First-principles data

reaction Mn(O₂CH)₂(g) + e⁻ → Mn(O₂CH)⁺(g) + O₂CH⁻(g) + e⁻ | CCSD(T)//ωB97X-D3(BJ) (remark: not checked against measurements) | thermodynamic threshold (T = 0 K) 8.85 eV
hydrogen interstitial defect in amorphous In-Sn-Zn oxide of metal composition In:Sn:Zn = 4:1:1, Fermi level at the conduction band edge, relative to ½H₂ | HISS (remark: a learned potential made the glass; the activation energy is too high, to judge by measurements on In-Ga-Zn oxides) | SD over samples of E_f,min + Em,LR, q = +1 0.15 eV